First-principles data

Crystal & System & Theory & Remark & Relative energy of the identically strained bulk counterpart (unstrained monoclinic P21/c bulk taken as zero) [meV per cation] \\
\hline
a free-standing (112) film of 8 cation layers cut from tetragonal (P42/nmc) HfO2 & indexed on a 3.6 × 3.6 × 5.2 Å cell, at -1.5% biaxial strain, bare & HSE06 on r2SCAN+rVV10 geometries & not checked against measurements & 170.3 \\
polar o-phase (Pca21) Hf$_{0.5}$Zr$_{0.5}$O$_2$ (111) film with 5 layers of metal ions and vacuum on both sides & polar axis c, Hf and Zr in alternate planes, at -3% biaxial strain, bare, faces named by its polarization as cut & PBEsol on r2SCAN+rVV10 geometries & not checked against measurements & 126.6 \\
free-standing ZrO$_2$(111) (cubic P-43m parent phase, thickness of 5 cation layers) & at +3% biaxial strain, bare, held to its symmetry & one-shot HSE06 on r2SCAN+rVV10 orbitals and geometries & not checked against measurements & 181.0 \\